Computed values

With r2SCAN + T-matrix, we obtain for a Bi$_{\mathrm{Si}}$ center in β-Si$_3$N$_4$ (net charge -1, off-centre Bi in the optimised geometry, akin to an interstitial with an adjacent vacancy) (remark: not checked against measurements; the defect's scattering is probably a little low; a charged defect's resonance can depend on the cell's size; this method makes the pure crystal's conductivity far too high) a lowest-lying phonon scattering resonance frequency, phase-shift derived, sharp or broad of 2.5 THz.
Calculations on C on N's site in wurtzite AlN (space group P63mc) (charge +5, C relaxed off the site, like an interstitial beside a vacancy) with r2SCAN + T-matrix (remark: not checked against measurements; the defect's scattering is probably a little low; a charged defect's resonance can depend on the cell's size) yield a lowest-lying phonon scattering resonance frequency, phase-shift derived, sharp or broad of 5.1 THz.
With PBEsol (partly with r2SCAN force constants) + T-matrix, we obtain for an In$_{\mathrm{B}}$ center in c-BN (charge state q = 0) (remark: not checked against measurements; from a small supercell, whose images affect the defect strongly) a lowest-lying phonon scattering resonance frequency, phase-shift derived, sharp or broad of 5.2 THz.
Calculations on a Co$_{\mathrm{C}}$ center in zincblende SiC (charge state +2, 1 unpaired electron, off-center Co, resembling a vacancy-interstitial pair) with r2SCAN + T-matrix (remark: not checked against measurements; the defect's scattering is probably a little low; a charged defect's resonance can depend on the cell's size; leaves out scattering by the defect's spin or reorientation; rough, as a distortion around the defect is nearly unstable) yield a lowest-lying phonon scattering resonance frequency, phase-shift derived, sharp or broad of 2.4 THz.